Calculated properties

1. (11-20) rhombohedral Ba₂Pd₆SiAs surface (R-3m, No. 166), 10.0 Å thick layer: r2SCAN average nearest-neighbor distance 2.573 Å, film thickness measured between the outermost atomic centers 9.235 Å, shortest interatomic distance d_min 2.374 Å
2. (101) tetragonal Pt-Ga compound Pt₃Ga surface (I4/mcm, No. 140), 9.0 Å thick layer: r2SCAN average nearest-neighbor distance 2.560 Å, film thickness measured between the outermost atomic centers 7.018 Å, shortest interatomic distance d_min 2.503 Å
3. (100) tetragonal Y-Pt-Cu compound YPt₂Cu₂ surface (I4/mmm, No. 139), 5.6 Å thick layer: r2SCAN average nearest-neighbor distance 2.562 Å, film thickness measured between the outermost atomic centers 3.845 Å, shortest interatomic distance d_min 2.467 Å
4. Rb2CrCl4 (I4/mmm), (100) surface, 12.4 Å film: r2SCAN average nearest-neighbor distance 2.694 Å, film thickness measured between the outermost atomic centers 10.29 Å, shortest interatomic distance d_min 2.388 Å
5. (101) tetragonal Co-Zn-Al compound Co₂ZnAl₃ surface (P4/mmm, No. 123), 10.9 Å thick layer: r2SCAN average nearest-neighbor distance 2.447 Å, film thickness measured between the outermost atomic centers 10.21 Å, shortest interatomic distance d_min 2.401 Å
6. monoclinic uranium chromium oxide (UCrO₄) (P2₁/c, No. 14), (001) surface plane, 10.7 Å thick layer: PBEsol average nearest-neighbor distance 1.955 Å, film thickness measured between the outermost atomic centers 9.285 Å, shortest interatomic distance d_min 1.851 Å
7. (11-20) trigonal Co-Pd-Cu-Sn compound CoPdCuSn surface (P3m1, No. 156), 3.9 Å thick layer: r2SCAN average nearest-neighbor distance 2.490 Å, film thickness measured between the outermost atomic centers 2.682 Å, shortest interatomic distance d_min 2.427 Å
8. (001) tetragonal Zr-Ag compound Zr₄Ag surface (I4/mmm, No. 139), 10.6 Å thick layer: PBEsol average nearest-neighbor distance 3.016 Å, film thickness measured between the outermost atomic centers 8.135 Å, shortest interatomic distance d_min 3.003 Å
9. (11-20) rhombohedral V-Mo compound V₃Mo₂ surface (R-3m, No. 166), 4.2 Å thick layer: r2SCAN average nearest-neighbor distance 2.417 Å, film thickness measured between the outermost atomic centers 2.005 Å, shortest interatomic distance d_min 2.410 Å
10. rhombohedral cesium lithium bismuth bromide (CsLi₂BiBr₆) (R-3, No. 148), (11-20) surface plane, 6.9 Å thick layer: HSE06 average nearest-neighbor distance 2.694 Å, film thickness measured between the outermost atomic centers 5.481 Å, shortest interatomic distance d_min 2.460 Å
11. RuN2 (Pnnm), (001) surface, 5.3 Å film: r2SCAN average nearest-neighbor distance 1.538 Å, film thickness measured between the outermost atomic centers 3.900 Å, shortest interatomic distance d_min 1.255 Å
12. monoclinic Mo₅S₃Se₇ (Cm, No. 8), two-dimensional crystal, 2 ML: r2SCAN+D3(BJ) average nearest-neighbor distance 2.464 Å, vertical distance between the top and bottom atoms 9.866 Å, average interlayer spacing 6.445 Å
13. CaZn2Si2 (I4/mmm), (100) surface, 4.2 Å film: r2SCAN average nearest-neighbor distance 2.538 Å, film thickness measured between the outermost atomic centers 2.095 Å, shortest interatomic distance d_min 2.379 Å
14. Ba-Pt-Au-Bi compound BaPtAuBi₂, (100) slab, roughly 10 angstroms thick, using the ordered phase's crystallographic axes, outermost bismuth atoms replaced by arsenic: PBEsol average nearest-neighbor distance 2.793 Å, vertical distance between the top and bottom atoms 7.546 Å, minimum distance d_min from a substitution site to any atom in the rest of the slab 2.431 Å
15. (0001) hexagonal Rh-Pt compound Rh₃Pt surface (P6₃/mmc, No. 194), 6.6 Å thick layer: r2SCAN average nearest-neighbor distance 2.682 Å, film thickness measured between the outermost atomic centers 4.459 Å, shortest interatomic distance d_min 2.674 Å
16. Mg-Y-Pt compound MgYPt₂, (110) slab, thickness ≈ 7 Å, Cd substituted for the outermost Mg: PBEsol average nearest-neighbor distance 2.787 Å, vertical distance between the top and bottom atoms 5.036 Å, minimum distance d_min from a substitution site to any atom in the rest of the slab 2.827 Å